Computed values

WSTe in P3m1, on the lattice of HfSTe | rVV10 | average nearest-neighbor distance 2.620 Å | average W-site bond length (3 nearest neighbors) 2.497 Å